free-standing (112) slab of tetragonal (P42/nmc) HfO2 with 8 cation layers, 1 oxygen per 36 Å² of each face exchanged for 2 fluorine apiece, indices for lattice parameters 3.6, 3.6 and 5.2 Å by one-shot HSE06 on r2SCAN+rVV10 orbitals and geometries (remark: not checked against measurements; it may have no barrier to the lower form; only metastable; the k-mesh can miss a band edge) -> electron affinity (from the bulk band edge, mean of both faces) 3.48 eV
ZrSi2 (space group Cmcm), (111) surface, outer planes as cut: Zr/Si/Si2/Si at depths of 0.0/0.1/0.9/1.7 Å, axes: 3.7 × 14.8 × 3.7 Å by optB88-vdW//rev-vdW-DF2 (remark: not checked against measurements) -> surface energy 1.74 J/m²
P42/nmc tetragonal Hf0.5Zr0.5O2, Ga on 6.25% of cation sites, compensating O vacancies on 1.56% of O sites, polar-phase (001) in-plane lattice, ε∥ = -1%, this phase in its lowest-energy epitaxial orientation, single quasirandom Hf15Zr15Ga2O63 supercell by r2SCAN+rVV10 (remark: not checked against measurements) -> mean optical permittivity 4.86
HCOOH* → CHOH* + O* on Mo(110) with 6.2 × 10¹⁴ O atoms/cm² present beforehand, cell cross-section 1.12 nm^2 by rev-vdW-DF2 (remark: this method missed its lab check on clean surfaces' barriers; the barrier may be too high, as the path starts above the reactants' lowest state; any barrier to entering the layer is left out) -> energy of the transition state relative to the gas-phase reactant -0.85 eV
the reaction Ti(N(CH3)2)4* → Ti(N(CH3)2)3* + N(CH3)2* on Al-terminated Al3Ti(110) by harmonic transition-state theory on RPBE//rev-vdW-DF2 (remark: the barrier may be too low, as DFT didn't follow the whole path; the reactant is unbound in this method, so this means little) -> log10 of the forward rate constant in s⁻¹ (200 °C) 10.3, log10 of the forward rate constant in s⁻¹ (300 °C) 10.9, log10 of the forward rate constant in s⁻¹ (400 °C) 11.3
reaction InHF2(g) + e⁻ → InHF(g) + F⁻(g) by PBE0-D3(BJ)//ωB97X-D3(BJ) (remark: not checked against measurements) -> thermochemical threshold energy at 0 K 1.38 eV
H-covered Si(100)-p(2×1) with all dimers doubly occupied (one H per dimer Si), surface Si atom (bonded to 3 Si, and to Si of the adsorbate; 0.1 Å above the adsorbate-free surface's top heavy atom) beside the adsorbed product of the step Si-H* + SiH(NMe2)3 → Si-SiH(NMe2)2* + HNMe2, surface coverage 0.85 nm⁻² by HSE06 ΔSCF on r2SCAN+rVV10 geometries (remark: its lab check passed, but had no case like this; the product may have lower forms) -> core-level Si 2p3/2 binding energy (from the vacuum level of the adsorbate-free surface, calibrated to one measured line) 103.89 eV, core-level Si 2p3/2 binding-energy shift (relative to the substrate's own line) -0.02 eV
fcc Ir(111) / one sheet of 2H-TaS2 / fcc Ir(111) junction, listed from the bottom up, matched at 13:9:13 surface cells, strained by up to 1%, each crystal's close-packed rows turned from the last one's by 14° then 14°, the two leads twinned, taking the sheet's zigzag rows by r2SCAN+rVV10 (remark: an idealized interface) -> net Bader charge per area of the lower Ir 1.2 e/nm², net Bader charge per area of the 2H-TaS2 -2.4 e/nm², net Bader charge per area of the upper Ir 1.2 e/nm²